{"formula": "MgCoO3(0001) surface", "sg": "R-3", "case": "9.0 Å thick", "xc": "HSE06", "ionization potential [eV]": 9.12}
{"formula": "Cu4Sn3Pb5", "sg": "P-43m", "xc": "PBEsol", "volume [Å³ per atom]": 23.5}
{"formula": "Sc4Ni3In", "sg": "C2/m", "xc": "HSE06", "density of states within about 0.4 eV of the Fermi level [states/eV per atom]": 0.475}
{"formula": "ordered Hf0.5Ti0.5S2(001) surface", "sg": "P21", "case": "12.2 Å thick", "xc": "GW (G0W0 from r2SCAN)", "calculated smallest direct gap [eV]": 1.785}